DFT results

Compound	Symmetry	Theory	Remark	Energy of mixing from In2PSb and Al2PSb in the Cm structure [meV/atom]
ordered Al0.75In0.25P0.5Sb0.5	Cm	PBEsol	doubtful: it includes the strain energy of another functional's geometry	10.51